[SCAN] TaCrN2 (P3m1), ferromagnetic order (remark: doubtful: it includes the strain energy of another functional's geometry): energy of formation = -0.67 eV per atom
[PBE+D3] Sn2PbSi (Pmm2), +2.25% uniaxial strain along [010], other dimensions held: computed band gap = 0.00 eV
[MACE-MPA-0 (machine-learned potential)] MnCoPd3Pt3 (Pmm2), strained +4.5% in shear between [010] and [100]: energy relative to the unstrained cell = 10.02 meV/atom, shear stress = 4.758 GPa
[DFT (PBE)] Pt3NiGe2Si2 (Pm): volume = 15.4 Å³ per atom
[DFT (PBEsol)] GeSe, sheet: ionization potential = 4.60 eV
[DFT (PBE)] Hf2TiSiO8 (Cmm2), (100) biaxial strain, ε = +1%: lattice constant a = 6.534 Å, lattice constant b = 6.682 Å, lattice constant c = 6.169 Å, density = 6.917 g/cm³, mean distance to the nearest neighbour = 1.922 Å, shortest distance from Si to its first shell of neighbours = 1.807 Å
[rVV10] Ru2RhCo (P2/m): volume = 13.5 Å³ per atom
[DFT (PBEsol)] SbGa3N2P2 (Pm), at 20 GPa: density of states within about 0.2 eV of the Fermi level = 0.272 states/eV per atom